Ti2MnF9 in P-3m1, Zr substituting for Ti, 25% Zr; N12 (remark: doubtful: the moment doesn't fit the electron count, so bands are partly filled on this k-mesh); total spin moment ms of the cell 10.9 μ_B; largest atomic spin magnetic moment 4.515 μ_B
monoclinic BaSr₅O₆ in #12, (0 1 0) surface, 16.5-Å-thick slab; rigid-ion Morse (force field); γ_surf 1.13 J/m^2
tetragonal Ti₂Sn in #139, Oᵢ⁰ defect, simulation box of 27 atoms; AM05; electronic density of states near the Fermi level (within about 0.4 eV) 0.939 states/eV per atom
orthorhombic MgIrLi₂ in #69; r²SCAN; cell parameter a 5.399 angstrom; cell parameter along the b axis 5.401 angstrom; lattice parameter c 7.944 angstrom; density 6.606 g/cm3; mean nearest-neighbour distance 2.700 angstrom; avg. distance from Li to its 12 NNs 2.737 angstrom
orthorhombic Rb₄Au₂SbBi in #38; r²SCAN; cell parameter a 7.027 angstrom; cell parameter along the b axis 11.14 angstrom; lattice parameter c 7.944 angstrom
tetragonal PdAgZn₂ in #123, (1 1 0) surface, 8.0-Å-thick slab; HSE06 (remark: doubtful); electronic density of states near the Fermi level (within about 0.2 eV) 0.262 states/eV per atom
TaSi2C3 in Cmc21; r2SCAN+rVV10; electronic density of states near the Fermi level (within about 0.4 eV) 0.235 states/eV per atom
monoclinic CsH₂N in #11, (1 1 0) surface, 9.6-Å-thick slab; PBEsol+D3(BJ); VBM depth below vacuum 2.87 eV
orthorhombic ordered AgZn₂Al₀.₅Ga₀.₅O₄ in #38; HSE06; avg. distance from Ga to its 4 NNs 1.847 angstrom
monoclinic CuSe₂Br in #14, Cl_Se defect (site 1 of 2), 1/16 substitution; r2SCAN+D3(BJ)-ATM; computed largest Eg near the Fermi energy 0.394 eV; computed energy gap between occupied and unoccupied states 0.268 eV
trigonal InGa₂P₂As in #156; r²SCAN; computed largest Eg near the Fermi energy 1.058 eV; computed energy gap between occupied and unoccupied states 1.058 eV
InN, Co_In defect, 1/18 substitution; PBEsol; computed energy gap between occupied and unoccupied states 0.000 eV
monoclinic LiCrGe₂O₆ in #15, (0 0 1) surface, 10.2-Å-thick slab; PBEsol+DMFT; largest screened d-shell local moment in the paramagnetic phase 2.927 μ_B; max. instantaneous d moment 3.051 μ_B
wadsleyite (Mg2SiO4) in Imma; r2SCAN+D3(BJ); formation energy from the elements -3.09 eV/atom; vs experiment: formation enthalpy -2142 kJ/mol (β, 298 K)
hexagonal Zn₄Al₃ in #176, (0001) surface, 4.6-Å-thick slab; HLE17 (remark: doubtful); electronic density of states near the Fermi level (within about 0.2 eV) 0.508 states/eV per atom
tetragonal ScTa₈ in #139; PET-OMAD-S (machine-learned potential); polycrystalline shear modulus in the Voigt-Reuss-Hill approximation 21.35 GPa; Hill Young's modulus EH 61.12 GPa; C11 164.5 GPa; C12 143.3 GPa; C13 134.5 GPa; C33 180.1 GPa